β-Si3N4, pair made of O replacing N and interstitial O, charge 0, spin 1/2, on the N site with 3 Si at a mean 1.73 Å, about Cs symmetry, nucleus: N with 3 Si at 1.74 Å, 2.63 Å from the atom with the most spin by HSE06 hybrid DFT → smallest-magnitude principal value of the ¹⁴N hyperfine tensor -0.55 MHz, ¹⁴N A-tensor eigenvalue of intermediate magnitude -0.57 MHz, largest-magnitude principal value of the ¹⁴N hyperfine tensor 2.27 MHz, core-polarization correction to the ¹⁴N Fermi-contact hyperfine coupling -0.74 MHz
wurtzite GaN [P63mc], Al on Ga's site next to interstitial N, charge +2, spin 1/2, about C1 symmetry, nucleus: N with 4 Ga at 1.88 to 1.95 Å, 3.84 Å from the atom with the most spin by HSE06 hybrid DFT → smallest-magnitude principal value of the ¹⁴N hyperfine tensor 4.01 MHz, ¹⁴N A-tensor eigenvalue of intermediate magnitude 4.06 MHz, largest-magnitude principal value of the ¹⁴N hyperfine tensor 8.96 MHz, core-polarization correction to the ¹⁴N Fermi-contact hyperfine coupling -1.52 MHz
cubic BN [F-43m], B self-interstitial, charge +2, spin 1/2, about C3v symmetry, nucleus: N with 5 B at 1.48 to 1.71 Å, 1.48 Å from the atom with the most spin, mean of 3 alike by HSE06 hybrid DFT (remark: this charge is never the stable one) → smallest-magnitude principal value of the ¹⁴N hyperfine tensor 3.72 MHz, ¹⁴N A-tensor eigenvalue of intermediate magnitude 4.23 MHz, largest-magnitude principal value of the ¹⁴N hyperfine tensor 11.4 MHz, core-polarization correction to the ¹⁴N Fermi-contact hyperfine coupling -1.51 MHz
sinoite (Si2N2O), Fe replacing Si, charge -2, spin 2, about C1 symmetry, nucleus: N with 2 Si at 1.64 Å and 1 Fe at 1.98 Å, 1.98 Å from the atom with the most spin, mean of 2 alike by HSE06 hybrid DFT → smallest-magnitude principal value of the ¹⁴N hyperfine tensor 1.72 MHz, ¹⁴N A-tensor eigenvalue of intermediate magnitude 2.44 MHz, largest-magnitude principal value of the ¹⁴N hyperfine tensor 3.73 MHz, core-polarization correction to the ¹⁴N Fermi-contact hyperfine coupling -0.47 MHz
w-AlN, pair made of O replacing N and interstitial H, charge +1, spin 1/2, about Cs symmetry, nucleus: N with 4 Al at 1.89 to 1.92 Å and 1 H at 2.14 Å, 2.14 Å from the atom with the most spin by HSE06 hybrid DFT (remark: this charge is never the stable one) → smallest-magnitude principal value of the ¹⁴N hyperfine tensor 5.79 MHz, ¹⁴N A-tensor eigenvalue of intermediate magnitude 5.81 MHz, largest-magnitude principal value of the ¹⁴N hyperfine tensor 14.6 MHz, core-polarization correction to the ¹⁴N Fermi-contact hyperfine coupling -2.59 MHz